Calculated properties

one Cr atom on free-standing pristine monolayer 1T-PtSe2
functional: RPBE on r²SCAN+rVV10 geometries
remark: not checked against measurements; may not be converged; a trap on the path costs more to leave; assumes that the spin changes freely
barrier to pass through the sheet from where it lands: 0.22 eV

single Ru adatom on free-standing pristine monolayer 1H-MoS2 under 2% biaxial tensile strain
functional: RPBE on r²SCAN+rVV10 geometries
remark: not checked against measurements; assumes that the spin changes freely
barrier to pass through the sheet from where it lands: 2.48 eV

one Cr atom on unsupported monolayer h-BN with a hole formed by removing one N and its three neighbours, its 6 rim atoms each bonded to one H
functional: HSE06+rVV10 on r²SCAN+rVV10 geometries
remark: not checked against measurements
barrier to pass through the sheet from where it lands: 1.21 eV

single Y atom on free-standing monolayer 1H-MoSe2 with a single Mo vacancy
functional: r²SCAN+rVV10
remark: not checked against measurements; a trap on the path costs more to leave; leaving the opening costs more
barrier to pass through the sheet from where it lands: 0.14 eV

individual Au atom on a substrate-free, vacancy-free h-BN single layer
functional: HSE06+rVV10 on r²SCAN+rVV10 geometries
remark: not checked against measurements
barrier to pass through the sheet from where it lands: 8.59 eV

Nb on free-standing graphene with an O_4 divacancy (O substituting rim carbons)
functional: rev-vdW-DF2 on r²SCAN+rVV10 geometries
remark: not checked against measurements; a trap on the path costs more to leave; leaving the opening costs more
barrier to pass through the sheet from where it lands: 0.19 eV

one Sn atom on suspended single-layer 1H-WSe2 with a pair of neighbouring V_Se in the upper face
functional: RPBE on r²SCAN+rVV10 geometries
remark: not checked against measurements
barrier to pass through the sheet from where it lands (from above): 4.80 eV
barrier to pass through the sheet from where it lands (from below): 2.81 eV

one Hf atom on free-standing graphene with a divacancy whose 4 rim atoms each carry one H
functional: rev-vdW-DF2 on r²SCAN+rVV10 geometries
remark: not checked against measurements; leaving the opening costs more
barrier to pass through the sheet from where it lands: 1.21 eV

In adatom on a free-standing 1H-WSe2 monolayer with a V_Se2 column vacancy (top and bottom Se of the same column missing)
functional: RPBE on r²SCAN+rVV10 geometries
remark: not checked against measurements; the saddle is unconfirmed
barrier to pass through the sheet from where it lands: 3.46 eV

one Cu atom on free-standing monolayer graphene with a single C vacancy at 6% biaxial stretching
functional: RPBE on r²SCAN+rVV10 geometries
remark: not checked against measurements; leaving the opening costs more
barrier to pass through the sheet from where it lands: 0.30 eV

one Cu atom on free-standing monolayer 1T-TiS2 with two S vacancies, one in each face and as close as they can be
functional: r²SCAN+rVV10
remark: not checked against measurements; the empty opening is metastable; a trap on the path costs more to leave; assumes that the spin changes freely
barrier to pass through the sheet from where it lands: 0.70 eV

one Bi atom on free-standing monolayer 1H-MoS2 with one S vacancy in the upper face
functional: HSE06+rVV10 on r²SCAN+rVV10 geometries
remark: not checked against measurements
barrier to pass through the sheet from where it lands (from above): 8.17 eV
barrier to pass through the sheet from where it lands (from below): 5.43 eV

one Ta atom on a free-standing octahedral (1T) SnS2 monolayer missing one S atom from its upper face
functional: RPBE on r²SCAN+rVV10 geometries
remark: not checked against measurements; may not be converged; a trap on the path costs more to leave
barrier to pass through the sheet from where it lands (from above): 0.09 eV
barrier to pass through the sheet from where it lands (from below): 2.70 eV

one Ta atom on free-standing monolayer 1T-PtS2 with two S vacancies, one in each face and as close as they can be
functional: rev-vdW-DF2 on r²SCAN+rVV10 geometries
remark: not checked against measurements; may not be converged; the empty opening is metastable; a trap on the path costs more to leave
barrier to pass through the sheet from where it lands: 0.25 eV

one Ag atom on a free-standing 1H-WSe2 monolayer with an Se tetravacancy, two adjacent sites vacant in both the top and bottom faces
functional: rev-vdW-DF2 on r²SCAN+rVV10 geometries
remark: not checked against measurements
barrier to pass through the sheet from where it lands: 2.10 eV

isolated Co atom on substrate-free 1T-TiS2 single layer with a cross-layer S vacancy pair on nearest-neighbour top and bottom sites
functional: HSE06+rVV10 on r²SCAN+rVV10 geometries
remark: not checked against measurements; the empty opening is metastable
barrier to pass through the sheet from where it lands: 1.03 eV
barrier to pass through the sheet from its deepest site: 0.87 eV